First-principles data

hydroxylated α-cristobalite SiO2(101) (single silanols, 4.9 OH/nm²), C atom (in C7H12NZr; bonded to 3 H and N; one of 2 alike) of the adsorbed product of the step O-Zr(C5H5)(NMe2)2* → O-ZrH(C5H5)(NMe2)* + MeN=CH2 (earlier: ZrCp(NMe2)3 binds at O-H and loses NMe2 as HNMe2), coverage = 0.61/nm2 by r2SCAN ΔSCF on r2SCAN+rVV10 geometries (remark: not checked against measurements; the product may have lower forms) → core-level C 1s binding-energy shift (relative to C bonded to 3 H and N in gaseous ZrCp(NMe2)3) 0.05 eV, initial-state part of the C 1s shift (relative to C bonded to 3 H and N in gaseous ZrCp(NMe2)3) 0.66 eV, final-state (screening) part of the C 1s shift (relative to C bonded to 3 H and N in gaseous ZrCp(NMe2)3) -0.61 eV